Relaxed structures from a DFT study of these cases:
- an O vacancy with added H near the interface of SiO2 on the polar faces of GaN
- an O vacancy near the interface of SiO2 on the polar faces of GaN

They can include metastable forms and reference structures, such as a clean host or a free molecule. Learned potentials proposed many of the starting structures, and made any amorphous part.

A periodic cell (Ga79H7N75O72Si33, net moment 1 μB), relaxed in r2SCAN:
266
Lattice="11.4786 0 0 -0.4415 11.4701 0 0.483 -0.349 25.1699" pbc="T T T"
N 2.304 8.862 0.433
N 8.461 7.215 0.508
N 4.6 11.128 0.603
N 9.387 4.194 0.698
N 6.255 4.892 0.743
N 3.228 5.745 0.715
N 0.122 6.491 0.718
N 5.413 8.026 0.685
N 1.894 0.473 0.849
N 1.016 3.479 0.849
N 10.714 9.577 0.826
N 7.726 10.369 0.843
N 10.32 1.199 0.906
N 7.205 1.936 0.894
N 4.119 2.733 0.964
Ga 4.076 9.362 1.218
Ga 8.021 5.444 1.268
Ga 1.885 7.075 1.264
Ga 10.258 7.748 1.254
Ga 7.202 8.562 1.327
Ga 1.034 10.102 1.323
Ga 6.764 0.126 1.391
Ga 3.725 0.894 1.354
Ga 8.984 2.442 1.439
Ga 2.771 4.006 1.435
Ga 11.128 4.749 1.365
Ga 5.005 6.215 1.369
Ga 0.57 1.714 1.504
Ga 5.89 3.197 1.525
Ga 9.459 10.9 1.497
N 1.909 7.058 3.245
N 10.259 7.787 3.242
N 4.101 9.328 3.219
N 6.765 0.13 3.35
N 3.69 0.897 3.332
N 11.157 4.731 3.322
N 8.072 5.503 3.257
N 5 6.265 3.31
N 7.2 8.546 3.28
N 1.03 10.08 3.283
N 0.594 1.684 3.421
N 8.964 2.444 3.389
N 5.885 3.196 3.437
N 2.78 3.985 3.368
N 9.427 10.854 3.419
Ga 3.227 5.781 3.941
Ga 0.13 6.534 3.899
Ga 8.518 7.269 3.937
Ga 5.424 8.059 3.922
Ga 2.359 8.826 3.932
Ga 1.923 0.386 3.972
Ga 10.3 1.177 4.031
Ga 7.208 1.908 4.02
Ga 4.1 2.686 4.001
Ga 1.012 3.48 3.998
Ga 9.386 4.243 3.969
Ga 6.328 5.003 3.979
Ga 10.751 9.55 3.952
Ga 7.648 10.324 3.979
Ga 4.557 11.088 3.963
N 1.914 0.386 5.926
N 4.106 2.693 5.949
N 1.018 3.464 5.928
N 9.387 4.238 5.92
N 6.323 5.002 5.925
N 3.246 5.771 5.884
N 0.143 6.534 5.868
N 8.524 7.279 5.901
N 5.441 8.055 5.897
N 2.366 8.836 5.895
N 10.76 9.565 5.904
N 7.654 10.326 5.936
N 4.568 11.093 5.927
N 10.306 1.162 5.973
N 7.204 1.916 5.958
Ga 2.779 3.997 6.539
Ga 11.168 4.742 6.516
Ga 1.923 7.042 6.499
Ga 10.289 7.799 6.541
Ga 6.775 0.132 6.58
Ga 3.674 0.894 6.559
Ga 0.608 1.673 6.58
Ga 8.972 2.442 6.568
Ga 5.886 3.215 6.563
Ga 8.073 5.508 6.589
Ga 5.003 6.271 6.562
Ga 7.207 8.547 6.57
Ga 4.128 9.318 6.574
Ga 1.027 10.085 6.582
Ga 9.432 10.827 6.566
N 11.168 4.734 8.448
N 1.951 7.046 8.428
N 6.792 0.137 8.541
N 3.681 0.896 8.509
N 0.628 1.668 8.532
N 8.974 2.43 8.504
N 5.889 3.219 8.513
N 2.768 4.012 8.469
N 5.017 6.264 8.525
N 10.284 7.807 8.498
N 7.217 8.545 8.54
N 9.447 10.811 8.517
N 8.057 5.502 8.553
N 4.146 9.32 8.557
N 1.024 10.091 8.556
Ga 0.18 6.528 9.004
Ga 10.317 1.144 9.114
Ga 4.085 2.726 9.06
Ga 1.016 3.484 9.14
Ga 9.414 4.22 9.117
Ga 2.344 8.797 9.137
Ga 4.579 11.135 9.146
Ga 1.939 0.396 9.229
Ga 7.21 1.942 9.158
Ga 6.292 4.979 9.242
Ga 3.241 5.772 9.162
Ga 8.542 7.272 9.189
Ga 5.473 8.016 9.184
Ga 10.753 9.555 9.241
Ga 7.691 10.33 9.177
N 4.036 2.757 10.943
N 0.244 6.541 10.873
N 10.323 1.12 11.01
N 9.406 4.216 11.04
N 7.189 1.945 11.12
N 0.977 3.509 11.095
N 3.261 5.783 11.082
N 2.38 8.804 11.089
N 7.718 10.326 11.125
N 1.988 0.402 11.238
N 8.539 7.253 11.188
N 5.48 8.029 11.217
N 4.59 11.144 11.161
N 6.246 4.95 11.264
N 10.777 9.503 11.276
Ga 4.132 9.334 11.457
Ga 11.151 4.844 11.598
Ga 6.846 0.155 11.736
Ga 3.768 1.047 11.741
Ga 0.58 1.703 11.708
Ga 9.01 2.426 11.674
Ga 5.761 3.106 11.729
Ga 10.385 7.609 11.685
Ga 2.755 4.016 11.76
Ga 8.06 5.417 11.771
Ga 1.919 7 11.781
Ga 7.258 8.576 11.797
Ga 9.475 10.871 11.84
Ga 1.094 10.058 11.888
Ga 4.926 6.249 11.968
O 10.668 5.996 13.086
O 4.897 2.009 13.209
H 2.773 3.958 13.283
H 1.724 6.899 13.288
O 6.888 -0.077 13.531
O 0.336 1.596 13.483
O 9.188 2.262 13.45
O 8.209 5.275 13.562
H 7.237 8.935 13.562
O 1.331 9.685 13.644
O 9.464 11.201 13.673
O 4.78 6.416 13.799
Si 10.329 1.281 14.065
Si 9.62 5.566 14.269
Si 7.009 10.323 14.556
Si 4.912 2.415 14.807
O 6.024 3.611 14.895
O 3.118 8.091 14.925
Si 2.267 9.471 14.918
O 3.38 10.678 14.908
Si 3.879 6.672 15.124
O 10.126 4.341 15.162
O 9.545 6.887 15.226
O 3.459 2.907 15.306
O 2.772 5.475 15.309
O 10.44 1.702 15.642
O 5.355 1.164 15.735
O 5.85 10.128 15.676
O 0.938 3.508 15.841
Si 2.462 4.014 15.951
O 7.324 5.829 16.011
Si 4.539 11.076 15.967
Si 10.845 3.219 16.079
Si 6.743 4.3 16.179
O 1.445 9.548 16.292
Si 8.477 6.917 16.429
O 4.724 6.777 16.549
O 7.87 3.296 16.737
O 8.1 8.493 16.657
O 10.417 9.847 16.846
O 5.594 4.445 17.318
O 2.719 4.111 17.523
Si 0.414 9.585 17.504
Si 8.946 9.623 17.484
O 4.048 10.804 17.474
O 10.301 3.364 17.619
O 8.025 10.952 17.631
Si 5.228 5.935 17.868
O 9.079 6.435 17.851
Si 8.75 3.196 18.104
O 0.454 8.164 18.302
O 0.832 10.793 18.522
O 6.568 6.457 18.671
O 8.469 1.796 18.845
Si 2.731 4.862 18.931
Si 4.768 -0.178 19
Si 7.919 0.287 18.959
O 4.048 5.818 18.966
O 9.294 9.178 19.003
O 6.327 0.222 19.065
O 8.26 4.359 19.135
O 1.422 5.793 19.149
Si 8.088 5.972 19.063
O 3.928 1.182 19.265
Si 0.947 7.281 19.572
O 2.819 3.656 19.985
O 3.929 10.063 19.997
Si 1.116 -0.155 20.059
O 2.233 8.014 20.221
O 1.6 1.371 20.312
Si 3.067 2.098 20.302
Si 9.356 10.098 20.348
O 8.047 11.038 20.304
O 8.564 6.638 20.446
O 10.6 11.123 20.451
O 11.199 7.114 20.638
Si 2.796 9.355 20.93
O 1.565 10.401 21.047
Si 9.743 7.362 21.289
O 9.455 8.951 21.467
O 3.934 2.183 21.663
O 5.348 0.04 22.322
O 3.217 8.923 22.444
Si 4.827 1.478 22.794
O 9.646 6.753 22.811
O 5.719 8.967 23.401
O 4.926 4.478 23.5
O 11.063 4.598 23.533
O 1.112 7.652 23.513
O 6.046 2.243 23.552
O 9.788 2.23 23.613
O 8.367 4.414 23.629
O 2.331 5.046 23.558
O 1.128 1.193 23.728
O 6.971 6.568 23.652
O 7.794 -0.244 23.793
O 4.274 6.918 23.798
O 8.317 8.641 23.829
Si 2.286 8.703 23.777
Ga 5.604 10.709 23.773
O 9.918 10.655 23.819
O 3.706 1.037 23.949
Ga 0.765 5.9 23.928
Si 8.526 7.055 23.94
O 1.649 10.206 23.871
Si 9.797 3.77 24.043
Ga 6.607 4.005 23.962
Ga 10.863 0.895 24.103
Si 3.781 5.387 24.088
Si 5.734 7.567 24.084
Si 8.451 10.175 24.242
Si 2.318 0.283 24.26
H 7.662 1.552 25.038
H 1.508 3.076 24.995
H 11.143 9.349 24.979
H 4.681 2.405 25.119

A periodic cell (Ga79H7N75O72Si33, net moment 1 μB), relaxed in r2SCAN:
266
Lattice="11.4786 0 0 -0.4415 11.4701 0 0.483 -0.349 25.1699" pbc="T T T"
N 2.287 8.844 0.432
N 8.447 7.196 0.5
N 4.582 11.106 0.586
N 9.37 4.175 0.686
N 6.239 4.875 0.737
N 3.214 5.727 0.699
N 0.108 6.471 0.701
N 5.399 8.009 0.67
N 1.869 0.45 0.849
N 0.999 3.459 0.837
N 10.694 9.553 0.818
N 7.708 10.351 0.831
N 10.304 1.183 0.896
N 7.186 1.918 0.885
N 4.097 2.716 0.959
Ga 10.242 7.725 1.243
Ga 4.061 9.343 1.208
Ga 3.705 0.874 1.335
Ga 11.112 4.729 1.349
Ga 8.005 5.425 1.258
Ga 1.87 7.053 1.253
Ga 7.186 8.544 1.313
Ga 1.011 10.08 1.319
Ga 6.743 0.107 1.373
Ga 8.964 2.423 1.426
Ga 2.752 3.99 1.424
Ga 4.987 6.199 1.358
Ga 0.551 1.697 1.498
Ga 5.869 3.177 1.515
Ga 9.441 10.883 1.483
N 8.05 5.48 3.244
N 1.888 7.032 3.233
N 10.241 7.761 3.23
N 4.08 9.305 3.206
N 6.74 0.107 3.332
N 3.667 0.876 3.319
N 11.137 4.707 3.305
N 4.976 6.243 3.297
N 7.179 8.523 3.265
N 1.01 10.056 3.275
N 0.571 1.663 3.416
N 8.94 2.421 3.377
N 5.858 3.174 3.427
N 2.756 3.963 3.357
N 9.406 10.832 3.405
Ga 3.206 5.755 3.934
Ga 0.111 6.506 3.888
Ga 8.496 7.246 3.922
Ga 5.403 8.036 3.908
Ga 2.338 8.8 3.918
Ga 10.73 9.526 3.935
Ga 4.533 11.066 3.949
Ga 1.903 0.363 3.958
Ga 10.276 1.154 4.019
Ga 7.18 1.884 4.002
Ga 4.073 2.663 3.992
Ga 0.99 3.46 3.988
Ga 9.366 4.222 3.95
Ga 6.304 4.98 3.965
Ga 7.624 10.302 3.959
N 1.889 0.36 5.912
N 7.167 1.889 5.939
N 4.071 2.669 5.943
N 0.991 3.439 5.919
N 9.367 4.216 5.899
N 6.294 4.974 5.908
N 3.22 5.739 5.878
N 0.123 6.497 5.858
N 8.499 7.253 5.883
N 5.416 8.027 5.879
N 2.342 8.806 5.878
N 10.739 9.538 5.886
N 7.627 10.302 5.913
N 4.539 11.069 5.913
N 10.277 1.138 5.964
Ga 8.931 2.426 6.534
Ga 5.852 3.189 6.55
Ga 2.745 3.971 6.546
Ga 11.141 4.709 6.516
Ga 1.901 7.015 6.49
Ga 10.269 7.768 6.514
Ga 9.405 10.793 6.54
Ga 6.749 0.102 6.566
Ga 3.647 0.869 6.551
Ga 0.586 1.649 6.557
Ga 8.045 5.479 6.565
Ga 4.977 6.245 6.551
Ga 7.181 8.524 6.552
Ga 4.104 9.29 6.558
Ga 1.008 10.057 6.562
N 1.93 7.016 8.417
N 6.762 0.1 8.527
N 3.643 0.87 8.507
N 0.599 1.638 8.516
N 8.915 2.417 8.464
N 5.842 3.188 8.5
N 2.716 3.979 8.489
N 11.137 4.686 8.46
N 8.026 5.463 8.52
N 4.985 6.233 8.509
N 10.274 7.77 8.462
N 7.195 8.524 8.513
N 4.12 9.291 8.53
N 1.012 10.063 8.539
N 9.425 10.776 8.493
Ga 10.261 1.137 9.013
Ga 0.162 6.49 8.986
Ga 7.16 1.906 9.14
Ga 4.046 2.698 9.062
Ga 9.368 4.19 9.113
Ga 8.519 7.24 9.14
Ga 2.331 8.766 9.129
Ga 4.545 11.098 9.129
Ga 1.903 0.366 9.213
Ga 0.972 3.433 9.17
Ga 6.261 4.95 9.22
Ga 3.215 5.744 9.166
Ga 5.452 7.99 9.174
Ga 10.744 9.513 9.195
Ga 7.668 10.297 9.179
N 10.231 1.144 10.895
N 0.239 6.487 10.853
N 3.985 2.728 10.951
N 7.123 1.903 11.097
N 9.358 4.17 11.052
N 3.228 5.736 11.091
N 8.547 7.196 11.085
N 2.367 8.774 11.079
N 7.738 10.316 11.145
N 4.538 11.116 11.13
N 0.898 3.405 11.193
N 6.217 4.919 11.235
N 5.464 8.002 11.172
N 10.794 9.46 11.241
N 1.923 0.38 11.273
Ga 4.128 9.296 11.466
Ga 11.101 4.817 11.592
Ga 10.354 7.565 11.633
Ga 6.803 0.101 11.739
Ga 3.74 1.015 11.727
Ga 0.436 1.554 11.674
Ga 8.922 2.388 11.651
Ga 5.723 3.088 11.725
Ga 8.021 5.42 11.734
Ga 9.535 10.871 11.693
Ga 2.713 3.977 11.783
Ga 1.9 6.972 11.776
Ga 4.92 6.24 11.94
Ga 7.284 8.506 11.881
Ga 1.098 10.007 11.906
O 10.634 6.025 13.047
O 10.915 0.289 13.21
O 4.895 2.066 13.229
H 2.693 3.958 13.308
H 1.697 6.941 13.29
O 8.977 2.066 13.434
O 8.163 5.356 13.534
O 6.219 11.235 13.491
O 1.496 9.812 13.659
O 4.818 6.387 13.774
Si 9.578 5.624 14.229
Si 9.856 1.011 14.27
H 7.426 9.149 14.287
Si 7.062 10.532 14.656
Si 4.923 2.525 14.81
O 8.92 -0.159 14.906
O 6.058 3.703 14.869
O 3.275 8.186 14.858
Si 2.412 9.554 14.942
O 10.065 4.323 15.03
O 3.512 10.76 15.007
Si 3.976 6.747 15.106
O 9.596 6.912 15.225
O 3.47 3.048 15.281
O 10.687 1.776 15.426
O 2.814 5.62 15.358
O 0.956 3.689 15.717
O 5.335 1.343 15.821
Si 2.486 4.149 15.942
O 6.053 10.476 15.925
Si 10.891 3.296 15.956
O 7.41 5.859 16.038
Si 4.63 11.236 16.08
Si 6.787 4.343 16.17
O 1.561 9.545 16.306
Si 8.551 6.968 16.449
O 4.84 6.855 16.52
O 7.885 3.296 16.721
O 8.203 8.54 16.714
O 10.534 9.868 16.865
O 5.631 4.497 17.301
O 10.337 3.363 17.494
O 2.671 4.161 17.527
Si 0.529 9.598 17.521
Si 9.068 9.66 17.528
O 4.076 10.921 17.559
O 8.184 10.999 17.715
Si 5.301 5.998 17.843
O 9.17 6.47 17.859
Si 8.805 3.217 18.064
O 0.552 8.179 18.319
O 0.934 10.809 18.542
O 6.642 6.486 18.664
O 8.555 1.842 18.858
Si 2.793 4.914 18.933
O 4.093 5.892 18.909
Si 8.033 0.322 19.012
O 9.427 9.209 19.046
Si 4.876 -0.144 19.086
O 6.442 0.229 19.116
O 8.348 4.39 19.097
Si 8.165 6.002 19.054
O 1.493 5.828 19.228
O 4.064 1.219 19.402
Si 1.012 7.321 19.618
O 2.962 3.711 19.981
O 4.05 10.058 20.042
Si 1.217 -0.098 20.065
O 1.653 1.452 20.258
Si 3.131 2.154 20.343
O 2.271 8.084 20.279
O 8.62 6.661 20.447
Si 9.464 10.127 20.391
O 8.17 11.091 20.363
O 10.721 11.136 20.501
O 11.249 7.144 20.663
Si 2.881 9.411 20.974
O 1.715 10.529 21.072
Si 9.789 7.382 21.308
O 9.518 8.971 21.505
O 3.887 2.236 21.765
O 5.357 0.061 22.304
O 3.248 8.969 22.499
Si 4.813 1.473 22.828
O 9.665 6.748 22.819
O 5.736 8.95 23.38
O 4.929 4.481 23.479
O 11.058 4.573 23.523
O 2.327 5.022 23.541
O 1.13 7.622 23.485
O 6.024 2.231 23.603
O 9.773 2.214 23.599
O 8.359 4.402 23.615
O 6.969 6.553 23.639
O 1.121 1.18 23.72
O 7.778 -0.258 23.785
O 4.265 6.908 23.785
O 8.316 8.625 23.82
Si 2.274 8.691 23.788
O 9.904 10.645 23.814
Ga 5.59 10.69 23.752
Ga 0.761 5.877 23.912
Si 8.523 7.04 23.931
O 1.583 10.173 23.882
O 3.705 0.96 23.968
Si 9.786 3.753 24.031
Ga 6.601 4.001 23.963
Ga 10.853 0.884 24.093
Si 3.775 5.375 24.07
Si 5.729 7.552 24.068
Si 8.437 10.161 24.231
Si 2.291 0.249 24.26
H 7.638 1.538 25.029
H 1.492 3.05 24.984
H 11.128 9.329 24.971
H 4.675 2.397 25.115

A periodic cell (Ga79H7N75O72Si33, charge -1), relaxed in r2SCAN:
266
Lattice="11.4786 0 0 -0.4415 11.4701 0 0.483 -0.349 25.1699" pbc="T T T"
N 2.286 8.862 0.421
N 8.45 7.216 0.489
N 4.589 11.124 0.568
N 9.374 4.193 0.671
N 6.244 4.895 0.719
N 3.217 5.746 0.685
N 0.109 6.487 0.691
N 5.404 8.03 0.654
N 1.873 0.468 0.844
N 1.006 3.48 0.826
N 10.699 9.574 0.806
N 7.715 10.369 0.809
N 10.311 1.2 0.879
N 7.192 1.937 0.863
N 4.103 2.738 0.943
Ga 8.01 5.444 1.248
Ga 1.872 7.071 1.243
Ga 10.246 7.746 1.234
Ga 4.065 9.363 1.196
Ga 3.713 0.895 1.321
Ga 11.115 4.748 1.343
Ga 4.992 6.219 1.344
Ga 7.191 8.564 1.303
Ga 1.014 10.1 1.319
Ga 6.75 0.126 1.357
Ga 8.97 2.441 1.412
Ga 2.758 4.011 1.418
Ga 0.556 1.719 1.49
Ga 5.876 3.197 1.499
Ga 9.446 10.902 1.472
N 8.06 5.506 3.229
N 1.896 7.06 3.216
N 10.25 7.79 3.215
N 7.188 8.55 3.249
N 4.087 9.331 3.189
N 6.75 0.135 3.312
N 3.678 0.904 3.3
N 2.767 3.992 3.347
N 11.146 4.735 3.295
N 4.985 6.27 3.279
N 1.019 10.083 3.269
N 0.582 1.693 3.402
N 8.95 2.448 3.357
N 5.872 3.2 3.406
N 9.415 10.861 3.389
Ga 1.915 0.394 3.948
Ga 9.375 4.247 3.943
Ga 3.215 5.789 3.926
Ga 0.12 6.538 3.879
Ga 8.507 7.274 3.913
Ga 5.411 8.063 3.898
Ga 2.348 8.825 3.913
Ga 10.736 9.555 3.931
Ga 7.632 10.331 3.949
Ga 4.544 11.093 3.936
Ga 10.286 1.184 4.007
Ga 7.193 1.911 3.993
Ga 4.09 2.691 3.979
Ga 1 3.489 3.984
Ga 6.312 5.007 3.952
N 0.135 6.542 5.839
N 1.907 0.399 5.897
N 10.293 1.176 5.944
N 7.189 1.924 5.925
N 4.097 2.703 5.923
N 1.007 3.476 5.913
N 9.382 4.245 5.886
N 6.305 5.007 5.888
N 3.231 5.785 5.865
N 8.515 7.288 5.868
N 5.427 8.061 5.859
N 2.355 8.834 5.867
N 10.749 9.577 5.876
N 7.637 10.338 5.893
N 4.554 11.101 5.892
Ga 3.67 0.905 6.537
Ga 8.951 2.454 6.54
Ga 5.878 3.224 6.549
Ga 2.776 4.01 6.52
Ga 11.154 4.761 6.501
Ga 8.056 5.512 6.549
Ga 4.993 6.282 6.549
Ga 1.905 7.049 6.502
Ga 10.283 7.805 6.517
Ga 7.189 8.56 6.542
Ga 1.026 10.093 6.544
Ga 9.41 10.838 6.53
Ga 6.761 0.138 6.562
Ga 0.596 1.681 6.551
Ga 4.119 9.323 6.555
N 2.767 4.03 8.448
N 11.156 4.76 8.433
N 1.923 7.053 8.435
N 6.774 0.143 8.508
N 3.674 0.917 8.485
N 0.615 1.68 8.513
N 8.947 2.444 8.47
N 5.881 3.225 8.495
N 8.041 5.496 8.488
N 5.007 6.27 8.497
N 10.288 7.827 8.463
N 7.199 8.562 8.484
N 4.133 9.329 8.514
N 1.039 10.11 8.51
N 9.424 10.836 8.469
Ga 0.157 6.544 9.046
Ga 10.277 1.164 9.057
Ga 4.083 2.744 9.05
Ga 1.013 3.514 9.084
Ga 9.393 4.236 9.095
Ga 8.509 7.277 9.126
Ga 2.35 8.808 9.132
Ga 4.567 11.133 9.128
Ga 1.947 0.401 9.176
Ga 7.189 1.934 9.158
Ga 6.29 4.994 9.228
Ga 3.24 5.794 9.164
Ga 5.47 8.028 9.2
Ga 10.754 9.604 9.152
Ga 7.67 10.325 9.19
N 4.036 2.781 10.932
N 10.309 1.169 10.973
N 0.979 3.512 11.047
N 9.4 4.205 11
N 0.181 6.562 10.954
N 7.169 1.931 11.123
N 3.235 5.797 11.081
N 8.546 7.229 11.052
N 2.365 8.829 11.074
N 7.724 10.351 11.104
N 4.553 11.156 11.115
N 6.26 4.97 11.248
N 5.458 8.033 11.168
N 10.801 9.598 11.158
N 1.974 0.437 11.267
Ga 0.564 1.712 11.422
Ga 10.296 7.779 11.452
Ga 4.146 9.331 11.469
Ga 11.13 4.812 11.628
Ga 6.825 0.101 11.743
Ga 3.796 1.073 11.74
Ga 8.978 2.449 11.661
Ga 5.772 3.134 11.717
Ga 2.755 4.039 11.747
Ga 8.091 5.468 11.734
Ga 1.899 7.026 11.805
Ga 9.454 10.889 11.77
Ga 4.941 6.298 11.942
Ga 1.093 10.061 11.88
Ga 7.299 8.528 12.149
O 4.874 2.049 13.21
H 2.657 3.953 13.263
H 1.753 6.982 13.317
O 9.197 2.281 13.431
O 11.067 5.334 13.359
O 10.323 -0.138 13.493
O 8.389 5.26 13.491
O 6.196 11.203 13.489
O 1.402 9.749 13.637
O 4.763 6.325 13.784
Si 9.771 5.356 14.299
Si 9.69 1.072 14.377
H 7.834 9.579 14.639
Si 4.878 2.508 14.792
Si 7.013 10.77 14.806
O 6.092 3.603 14.863
O 3.273 8.186 14.871
Si 2.333 9.508 14.914
O 3.362 10.774 14.984
Si 3.946 6.726 15.118
O 8.437 0.52 15.249
O 3.43 3.093 15.2
O 9.734 6.733 15.213
O 10.795 1.682 15.412
O 9.881 4.185 15.399
O 2.75 5.638 15.407
O 5.191 1.324 15.833
O 0.912 3.681 15.847
O 5.874 10.446 15.926
Si 2.452 4.144 15.95
O 7.455 5.722 16.005
Si 10.885 3.149 16.094
Si 4.471 11.218 16.077
Si 6.814 4.226 16.181
O 1.49 9.461 16.284
Si 8.649 6.777 16.403
O 4.835 6.804 16.526
O 8.243 8.326 16.708
O 7.832 3.155 16.823
O 10.476 9.796 16.873
O 5.618 4.426 17.266
O 2.759 4.081 17.519
Si 0.479 9.548 17.508
Si 9.024 9.489 17.525
O 10.334 3.063 17.642
O 3.901 10.903 17.553
O 8.082 10.785 17.728
Si 5.317 5.922 17.826
O 9.216 6.269 17.844
Si 8.774 3.037 18.141
O 0.533 8.15 18.347
O 0.888 10.778 18.509
O 6.677 6.363 18.649
O 8.467 1.661 18.92
Si 2.811 4.855 18.913
O 4.125 5.815 18.922
Si 7.945 0.141 19.009
Si 8.193 5.859 19.044
O 9.41 9.063 19.046
Si 4.776 -0.198 19.066
O 6.354 0.078 19.082
O 1.501 5.777 19.144
O 8.358 4.244 19.164
O 4.037 1.198 19.419
Si 1.006 7.243 19.601
Si 1.142 -0.163 20.039
O 2.888 3.664 19.989
O 3.942 10.023 20.037
O 1.623 1.368 20.285
O 2.266 7.972 20.302
Si 3.083 2.112 20.353
O 8.639 6.559 20.43
Si 9.425 10.017 20.365
O 8.072 10.895 20.362
O 10.626 11.101 20.426
O 11.262 7.018 20.66
Si 2.802 9.342 20.967
O 1.575 10.395 21.047
Si 9.8 7.291 21.287
O 9.567 8.885 21.494
O 3.845 2.221 21.773
O 5.355 0.068 22.286
O 3.218 8.963 22.497
Si 4.806 1.475 22.815
O 9.66 6.709 22.82
O 5.738 8.961 23.357
O 4.925 4.489 23.467
O 11.07 4.568 23.51
O 2.327 5.05 23.527
O 1.101 7.643 23.495
O 6.019 2.241 23.579
O 9.779 2.221 23.587
O 8.357 4.394 23.598
O 6.974 6.567 23.63
O 1.132 1.201 23.711
Ga 5.594 10.701 23.733
O 7.783 -0.248 23.763
O 4.274 6.92 23.772
O 8.331 8.639 23.793
Si 2.253 8.706 23.792
O 9.91 10.661 23.789
Ga 6.599 4.01 23.947
Ga 0.754 5.889 23.903
Si 8.528 7.054 23.922
O 1.574 10.193 23.878
O 3.718 0.956 23.971
Si 9.788 3.76 24.017
Ga 10.863 0.896 24.08
Si 3.776 5.391 24.059
Si 5.734 7.567 24.054
Si 8.445 10.175 24.21
Si 2.294 0.264 24.26
H 7.646 1.556 25.007
H 1.497 3.073 24.973
H 11.136 9.349 24.96
H 4.677 2.42 25.099
